Computed values

DFT (r2SCAN) run on Ir4 Sc1 Y3 (space group P4/mmm), neutral point defect Ir_Sc, 32-atom supercell finished: average outward movement of the atoms coordinating the defect site = -0.020 Å, maximum change in position of a host atom = 0.128 Å
AM05 run on Ba3Rh (space group Cmcm), (110) surface, 12.2 Å film (remark: doubtful: it includes the strain energy of another functional's geometry) finished: surface energy σ = 0.72 J/m²
hybrid DFT (HSE06) run on C4 Nb1 Ta2 Ti1 (space group P4/mmm), neutral point defect Ta_Nb, 32-atom supercell, referenced to the pure elements (remark: doubtful: it includes the strain energy of another functional's geometry) finished: formation energy E_f = -0.12 eV
MACE-MPA-0 (machine-learned potential) run on Ag1 Fe2 Pd8 (space group C2/m) finished: average volume per atom = 15.2 Å^3/atom
DFT (PBEsol) run on Ta2Ru (space group P4/mmm), (110) surface, 4.5 Å film finished: surface energy σ = 2.64 J/m²
DFT (PBEsol) run on Ta2Nb4CN5 (space group C2/m), (100) surface, 16.9 Å film finished: E_vac − E_F = 3.71 eV
PET-MAD-S 1.6 (machine-learned potential) run on Ge3 Hg4 Sn1 Sr6 (space group C2) finished: VRH shear modulus G = 21.30 GPa, VRH Young's modulus = 53.71 GPa, maximum phonon frequency at Γ (simulation cell) = 164.9 1/cm, alloy formation enthalpy from the Immm parent compounds Sr₃Hg₂Sn₂ and Sr₃Hg₂Ge₂ = 5.599 meV/atom, ν_H = 0.261, longitudinal wave speed c_L in a polycrystal = 3.182 km s⁻¹
DFT (r2SCAN) run on Bi2 O2 Sr2 Te3 (space group C2/m), neutral point defect Heᵢ, 27-atom supercell finished: maximum change in position of a host atom = 0.173 Å
DFT (PBEsol) run on CoNi2Sn4 (space group R-3m), Mn substituting for Ni, 1 in 8 finished: ΔE_sub = 1.04 eV
N12-SX run on Bi1 P1 Sb2 Y4 (space group P4/mmm) finished: calculated band gap = 0.00 eV
LDA+SOC run on Cd1 P1 S1 Se2 (space group C2/m), ultrathin sheet, 2L finished: E_vac − E_VBM = 5.87 eV
MACE-MPA-0 (machine-learned potential) run on Ag1 In5 Y3 (space group P31m), neutral point defect In_Y, 27-atom supercell, referenced to the pure elements finished: formation energy E_f = 1.82 eV
DFT (r2SCAN) run on Ga1 In4 Se2 Te3 (space group C2/m), neutral point defect Ga_In (site 1 of 2), 30-atom supercell finished: near-Fermi-level density of states (DOS, window half-width ≈ 0.4 eV) = 0.416 states/eV per atom
DFT (r2SCAN) run on Br3 Ca1 Sb1 Sr2 (space group P4/mmm), neutral point defect Vac_Ca, 28-atom supercell, referenced to the pure elements finished: formation energy E_f = 4.47 eV
HISS run on As1 Ca1 H1 Zn1(11-20) (space group R-3m), film thickness 10.2 Å finished: calculated minimum vertical band gap = 2.179 eV
N12 run on N2 P1 Sn1 Zr4 (space group P-6m2) finished: near-Fermi-level density of states (DOS, window half-width ≈ 0.4 eV) = 0.400 states/eV per atom
hybrid DFT (HSE06) run on Ge3 Si1 Sn3 (space group Cm), point defect N_Ge (site 3 of 6), 8.33% N substitution finished: near-Fermi-level density of states (DOS, window half-width ≈ 0.4 eV) = 0.151 states/eV per atom
MS-PBEl run on Al6 Au1 Pd5 (space group P2/m), neutral point defect Au_Pd (site 2 of 3), 24-atom supercell finished: near-Fermi-level density of states (DOS, window half-width ≈ 0.4 eV) = 0.247 states/eV per atom
r2SCAN+rVV10 run on Cu4 Hf2 Si4 Ti1 (space group C2/m), neutral point defect Vac_Cu, 33-atom supercell finished: near-Fermi-level density of states (DOS, window half-width ≈ 0.4 eV) = 0.405 states/eV per atom
WC run on Cd2 Cu1 Sc3 Si2 Zn1 (space group Amm2) finished: near-Fermi-level density of states (DOS, window half-width ≈ 0.4 eV) = 0.378 states/eV per atom
HSE06+D3 run on Sn4GeS5Se5 (space group Cm) finished: average volume per atom = 24.3 Å^3/atom
hybrid DFT (HSE06) run on Co1 Fe5 Ni4, (110) slab, ~8 Å thick ({310} of the parent tetragonal lattice) (remark: doubtful: the cells may be in different spin or electronic states, so their differences needn't come from the stated change) finished: E_vac − E_F = 4.12 eV
DFT (r2SCAN) run on Ag3 Al4(11-20) (space group R-3m), film thickness 5.9 Å finished: film thickness (nucleus to nucleus) = 4.290 Å
hybrid DFT (HSE06) run on Ba2 O6 Sn1 Ti1 (space group Fm-3m), point defect P_O, 16.7% P substitution finished: calculated largest E_g near the Fermi energy = 0.495 eV, calculated energy of the lowest unoccupied state relative to the highest occupied state = 0.000 eV